First-principles data

We ran HSE06 at r²SCAN's lattice on a defect pair of a substitutional B dopant and a substitutional As dopant in Si-I (charge state 0, C_3v symmetry) and found that its B–Si separation averaged over 3 neighbours of the defect's boron atom (64-site supercell, single-k-point sampling) is 2.099 Å.
We ran PBEsol on HSE06 geometries on interstitial O in rutile SnO2 (P42/mnm) (charge +1, spin 1/2, about C1 symmetry, nucleus: O with 1 O at 1.31 Å and 2 Sn at 2.09 to 2.34 Å, part of the defect and with the most spin, mean of 2 alike) and found that its isotropic hyperfine parameter a for ¹⁷O is -20.9 MHz, its axial component of the ¹⁷O hyperfine tensor, (A∥ − A_iso)/2 is -70.9 MHz and its spin density integrated over the atom's Voronoi cell is 0.407 electrons.
We ran r²SCAN+rVV10 on a wurtzite-phase AlN (0001) layer between two grounded Hf (0001) contacts (8 cation planes thick, hcp Hf strained to fit the film, single domain) (remark: not checked against measurements) and found that its electrode ε2 (lower principal value, matched to film, tensile +) is -2.6 % and its maximum principal strain of the electrode matched to the film (tensile positive) is -2.6 %.
We ran PBE0-D3(BJ) on the gas-phase reaction V(CF3)Cl3 → VCl3 + CF3 and found that its interatomic distance from vanadium to the carbon atom of the leaving ligand in the reactant is 2.065 Å, its summed Wiberg-Mayer bond order to the departing ligand is 0.76, its k_rel (relaxed force constant) of the bond undergoing dissociation is 198 N/m, its Bader fragment charge of the leaving ligand before dissociation is -0.37 e and its ΔE_elec for dissociation into unrelaxed fragments is 169 kJ mol⁻¹.
We ran DFT (r2SCAN) on α-In2Se3-like monolayer In2S3 (at -4% biaxial strain, in a form with sixfold metals and the middle anion moved along a lattice vector, on the polar form's lattice) (remark: not checked against measurements) and found that its ΔE relative to the polar phase is -97.34 meV per 5-atom cell.
When polar orthorhombic (Pca21) Hf0.5Zr0.5O2 with In on 6.25% of the cation sites and Ta on 6.25% of the cation sites (zero stress, single Hf14Zr14In2Ta2O64 SQS, homogeneous polarization switching via Pbcm, O ions crossing the cation planes) is calculated with r²SCAN+rVV10, the average relative displacement of anions and cations on polarization reversal is 0.695 Å and the effective charge per anion over the polarisation reversal path is -2.03 e.
When the reaction Ru(cyclo[CH2CHCHCHCHCH])* → Ru* + cyclo[CH2CHCHCHCHCH]* on Ru/Si-terminated CsCl-type RuSi(110) is calculated with r²SCAN+rVV10//rev-vdW-DF2 (remark: this method puts whole depositions too far uphill), the reaction energy at infinite separation of the adsorbed species is 1.04 eV.
When the reaction Al* + F* + HBr(g) → AlBr* + HF(g) at a top Al atom (originally bonded to 5 F) on amorphous AlF3 model (cell area 1.39 nm²) is calculated with rev-vdW-DF2//r²SCAN+rVV10 (remark: not checked against measurements; one site of one small amorphous model), the ligand uptake energy (negative = exothermic) is 0.37 eV.
We ran PBEsol ΔSCF on HSE06 geometries on an Al atom (bonded to 4 O at 1.81 to 2.23 Å; 1.6 Å from the defect's centre; 3.7 Å into the amorphous Al2O3 from the interface) at an O vacancy (charge 0; 5.2 Å into the amorphous Al2O3 from the interface) in a stack of amorphous Al2O3/amorphous InGa3Zn2O8 heterostructure (remark: atoms' shifts narrowly missed their lab check; one small model of the interface; the frozen core made Al's shifts 12% off in test molecules) and found that its Al 2p binding energy shift relative to the average inside the defect-free amorphous Al2O3 is -0.67 eV, its initial-state (IS) core-level shift ΔEIS of Al 2p, with the mean binding energy inside the defect-free amorphous Al2O3 taken as zero is 0.10 eV and its Al 2p binding energy shift arising from final-state effects, relative to the average line inside the amorphous Al2O3 in the absence of the defect is -0.77 eV.
When the gas-phase reaction MoCl4 → MoCl3 + Cl is calculated with ωB97M-V//PBE0-D3(BJ), the molar reaction enthalpy at 298 K is 322.0 kJ mol⁻¹.
When the band of the symmetric Si-O stretch of O bonded to C and Si (mixed with the skeletal bend at Si bonded to C and three O; the higher in wavenumber of 2 such; one mode per cell) at the reacting site after the step O-H* + SiPh(OMe)3 → O-SiPh(OMe)2* + MeOH on α-cristobalite SiO2(101) with 4.9 single silanols per nm² (1.6 nm² cell) is calculated with DFT-PBEsol (remark: such values missed their lab check in r2SCAN+rVV10; the product may have lower forms), the ν̃_harm is 767 cm^-1.
We ran r²SCAN-D4/SMD//B3LYP-D4 on the aqueous cleavage of the Si-O bond of Si(OSiH3)2(OH)-OSiH3 (a cluster model of SiO2) by F⁻ with NH4⁺ (3 further explicit waters, etchant at 1 mol/L, its parts already together, associative path) (remark: this method missed its lab check; the change with temperature is unreliable) and found that its log10 k (Eyring, per bond, k in s⁻¹, 80 °C, 1 M preassociated etchant) is 1.7.